{"formula": "LaAuCu2", "sg": "R3m, rhombohedral", "case": "(11-20) facet, 6.4 Å thick", "xc": "GGA-PBEsol", "γ_surf [J/m2]": 1.18}
{"formula": "RhNi4", "sg": "I4/mmm, tetragonal", "case": "(110) facet, 3.6 Å thick", "xc": "PBEsol+DMFT", "highest long-lived on-site d-electron moment in the paramagnetic (PM) phase [Bohr magnetons]": 0.577, "maximum instantaneous local moment of a d shell [Bohr magnetons]": 1.274, "quasiparticle mass renormalisation": 3.042}
{"formula": "Li2GeS3 (lithium metathiogermanate)", "sg": "Imm2, orthorhombic", "xc": "LDA", "average volume per atom [Å^3/atom]": 19.0}
{"formula": "ordered HfS1.5Se0.5", "sg": "P-3m1, trigonal", "xc": "vdW-DF3-opt2", "remark": "doubtful: it includes the strain energy of another functional's geometry", "formation energy [eV atom⁻¹]": -1.64}
{"formula": "RbKCd2As2", "sg": "P-3m1, trigonal", "case": "(11-20) facet, 9.0 Å thick", "xc": "GGA-PBEsol", "IP [eV]": 3.81}
{"formula": "MgZn2", "sg": "C2/c, monoclinic", "case": "(001) facet, 9.7 Å thick", "xc": "LDA", "density of states N(E) averaged over approximately E_F ± 0.2 eV [states/eV per atom]": 0.277}
{"formula": "Ca2PdAu", "sg": "Fm-3m", "case": "(110) surface, 7.5 Å film", "xc": "GGA-PBEsol", "γ_surf [J/m2]": 0.77}
{"formula": "D019 Mg3Y", "sg": "P63/mmc", "xc": "GGA-PBEsol", "density of states N(E) averaged over approximately E_F ± 0.4 eV [states/eV per atom]": 0.775}
{"formula": "AgNiO2 (silver nickelate)", "sg": "C2/c, monoclinic", "case": "(001) facet, 7.4 Å thick", "xc": "r²SCAN", "γ_surf [J/m2]": 0.66}
{"formula": "In3GaAl4N8", "sg": "Pm, monoclinic", "case": "neutral point defect In_i, calculated in a cell of 32 atoms", "xc": "LDA", "remark": "doubtful", "total spin moment per cell [Bohr magnetons]": 0.276, "maximum spin magnetic moment on a single atom [Bohr magnetons]": 0.040}
{"formula": "ordered Cd0.5Hg0.5Te", "sg": "I-42d, tetragonal", "case": "(110) facet, 11.5 Å thick", "xc": "r2SCAN+D3(BJ)-ATM", "IP [eV]": 5.26}
{"formula": "RbMnVBr6", "sg": "P312, trigonal", "case": "(11-20) facet, 6.7 Å thick", "xc": "r²SCAN", "magnetization M [Bohr magnetons per atom]": 0.78}
{"formula": "Hf2CrSi2", "sg": "P4/mbm, tetragonal", "case": "(100) facet, 12.8 Å thick", "xc": "HSE06", "remark": "doubtful: it includes the strain energy of another functional's geometry", "γ_surf [J/m2]": 1.51}
{"formula": "InGa6As4Sb3", "sg": "P1, triclinic", "case": "neutral point defect v_As (site 4 of 4), calculated in a cell of 28 atoms", "xc": "GGA-PBEsol", "computed HOMO-LUMO gap [eV]": 0.000}
{"formula": "BaVAsO6", "sg": "P312, trigonal", "case": "(11-20) facet, 5.0 Å thick", "xc": "SCAN", "remark": "doubtful: it includes the strain energy of another functional's geometry", "γ_surf [J/m2]": 0.34}
{"formula": "YPdGa", "sg": "Pnma, orthorhombic", "case": "(001) facet, 11.3 Å thick", "xc": "r²SCAN", "work function [eV]": 3.14}
{"formula": "Fe12B5Si", "sg": "Immm", "xc": "r²SCAN", "density of states N(E) averaged over approximately E_F ± 0.4 eV [states/eV per atom]": 0.577, "degree of spin polarisation around E_F [%]": -38.39, "maximum spin magnetic moment on a single atom [Bohr magnetons]": 2.688}
{"formula": "LaIr4Ge6", "sg": "I-42m, tetragonal", "case": "(001) facet, 13.4 Å thick", "xc": "MVS", "density of states N(E) averaged over approximately E_F ± 0.2 eV [states/eV per atom]": 0.469}
{"formula": "CsRb3Cu2P2", "sg": "Pm, monoclinic", "xc": "HSE06", "computed maximum bandgap in the neighbourhood of the Fermi energy [eV]": 1.676, "computed HOMO-LUMO gap [eV]": 1.676}
{"formula": "InAl4Sb5", "sg": "Imm2", "xc": "LDA", "remark": "doubtful", "average electron effective mass [m0]": 0.30}
{"formula": "Ni2CuAl", "sg": "Pmmm", "case": "(110) surface, 4.1 Å film", "xc": "optPBE-vdW", "work function [eV]": 4.83}
{"formula": "Ca3ZnAl3Ge2", "sg": "P31m, trigonal", "case": "point defect As_Ge, 1 out of 6", "xc": "GGA-PBEsol", "density of states N(E) averaged over approximately E_F ± 0.4 eV [states/eV per atom]": 0.336}
{"formula": "NbMo4", "sg": "I4/m, tetragonal", "case": "(101) facet, 8.6 Å thick", "xc": "rev-vdW-DF2", "density of states N(E) averaged over approximately E_F ± 0.2 eV [states/eV per atom]": 0.829}
{"formula": "Ti4CrCN4", "sg": "R-3m, rhombohedral", "xc": "HSE06", "maximum spin magnetic moment on a single atom [Bohr magnetons]": 2.472}
{"formula": "PtPd3Al3Si", "sg": "R3, rhombohedral", "case": "point defect Ni_Pt, 1 out of 4", "xc": "rMS-RPBEl", "density of states N(E) averaged over approximately E_F ± 0.4 eV [states/eV per atom]": 0.246}
{"formula": "CaPdF4", "sg": "I4/mcm, tetragonal", "case": "point defect Sc_Ca, 1 out of 4", "xc": "r²SCAN", "total spin moment per cell [Bohr magnetons]": 1, "maximum spin magnetic moment on a single atom [Bohr magnetons]": 0.243}
{"formula": "NiAl12", "sg": "Im-3", "xc": "EAM (force field)", "bulk modulus [GPa]": 87}
{"formula": "SrCaGeS4", "sg": "Fdd2, orthorhombic", "xc": "r²SCAN", "formation energy [eV atom⁻¹]": -1.59}
{"formula": "TiPdIn", "sg": "P-62m, hexagonal", "xc": "BEEF-vdW", "formation energy [eV atom⁻¹]": -0.36}
{"formula": "NaLiO2", "sg": "Cm", "xc": "r2SCANh", "computed bandgap energy [eV]": 2.99}
{"formula": "TiNiAl2", "sg": "P4/mmm, tetragonal", "case": "(110) facet, 10.0 Å thick", "xc": "LDA", "density of states N(E) averaged over approximately E_F ± 0.2 eV [states/eV per atom]": 0.775}
{"formula": "Ga4AlP3Sb2", "sg": "Cm, monoclinic", "case": "neutral point defect Ga_i, relative to the pure elements, supercell of 30 atoms", "xc": "r²SCAN", "defect formation enthalpy ΔH_f [eV]": 2.95}